Compound, Symmetry, System, Theory, Remark, Result
ordered W0.75Mo0.25O3, "I4mm, #107", -, DFT (r2SCAN), doubtful: it includes the strain energy of another functional's geometry, heat of formation -2.24 eV per atom
NiAs-type NiS, -, initial space group P-3m1, DFT-PBE, -, density of electronic states g(E) within roughly 0.2 eV on either side of the Fermi level 0.668 states/eV per atom; mean Fermi velocity ⟨v_F⟩ 3.310 10⁵ m/s
Sc3In2N5, I4/mmm, -, DFT-PBEsol, -, mean atomic volume 11.8 A^3/atom
Ge2O6ScTa, "Pmm2, #25", -, DFT-PBEsol, -, mean atomic volume 13.2 A^3/atom
Zn4S3O, Cm, +1.2% biaxial strain in the (010) plane, DFT-PBEsol, -, directionally averaged hole effective mass (harmonic mean) 0.355 m0; energy relative to the unstrained structure 2.156 meV atom⁻¹; mean biaxial stress (tension positive) 1.732 GPa
tetragonal NbRu, -, -, WC, -, density of electronic states g(E) within roughly 0.2 eV on either side of the Fermi level 1.157 states/eV per atom; mean Fermi velocity ⟨v_F⟩ 4.677 10⁵ m/s
FeNiGe, P63/mmc, +2.4% biaxial strain in the (11-20) plane, DFT-PBE, -, calculated electronic band gap 0.00 eV
sillimanite (Al2O5Si), -, +1.6% biaxial strain parallel to (100), MACE-MPA-0 (machine-learned potential), -, energy relative to the unstrained structure 5.062 meV atom⁻¹; mean biaxial stress (tension positive) 4.658 GPa
Ba2O6SnTi, "Fm-3m, #225", -, DFT-PBEsol, -, lowest Γ-point phonon frequency excluding acoustic modes (imaginary reported as negative) 123.8 cm^-1; average electronic part of the relative permittivity 5.332; long-wavelength index of refraction (isotropic average) 2.309; signed birefringence (n_ε − n_ω) 0.000
Ga2Ge2O7, "Fd-3m, #227", -, DFT-PBE, -, directionally averaged hole effective mass (harmonic mean) 1.596 m0; arithmetic mean of the Voigt and Reuss shear moduli 49.31 GPa; Young's modulus (Voigt–Reuss–Hill average) 136.6 GPa; elastic stiffness constant C11 422.7 GPa; elastic stiffness constant C12 85.81 GPa
GaYBN3, Cmcm, -, HSE06@PBE, -, calculated smallest direct gap 1.795 eV
GaTe, -, "freestanding sheet, -0.75% in-plane biaxial strain", WC, -, calculated smallest direct gap 1.793 eV